Simulation summary

InGaZnO4 (amorphous, quench rate = 270 K/ps), O atom (bonded to 2 In, 1 Ga and 1 Zn; to 2 In and 1 Zn without the defect; 2.43 Å from the defect) at interstitial H (charge -1; as H on metal; nearest metals Zn at 1.7 Å, In at 2.0 Å, Zn at 2.1 Å, Ga at 2.7 Å and Ga at 3.4 Å) / r2SCAN meta-GGA (remark: not checked against measurements; a learned potential made the glass; usually not the lowest form at this charge; without the cell's charged background, about 0.2 eV higher per unit of positive charge; with the core hole its sign may differ) / O 1s binding energy shift in the initial-state approximation, relative to the O mean in the pristine film -0.03 eV / defect-induced initial-state shift in the O 1s binding energy of the same atom 0.10 eV